Computed values

## monoclinic GaAl2B2N5 in Cm
PET-MAD-S 1.6 (machine-learned potential) results
mean atomic volume: 8.6 Å³/atom